Calculated properties

Crystal; Space group; Method; Mean nearest-neighbour (NN) distance of selenium for a coordination number of 2 [Å]
Se5Te7; P1; PBE+D3(BJ); 2.644